Simulation summary

We ran r²SCAN+rVV10 on a loss peak (mostly the O-H stretch of hydrogen-bonded OH bonded to Mo and Si) in the infrared difference spectrum (after less before, reacting groups only, field normal to the surface, 20 cm-1 line width) of the step O-H* + O-MoOCl3* → (O)2MoOCl2* + HCl (earlier: MoOCl4 binds at O-H and loses Cl as HCl) on SiO<sub>2</sub> (amorphous, surface OH: 4.1 nm⁻²) (simulation cell of 1.5 nm²) (remark: such values missed their lab check in r2SCAN+rVV10; one small patch, and a learned potential made the glass; the product may have lower forms) and found that its harmonic wavenumber is 3478 cm-1.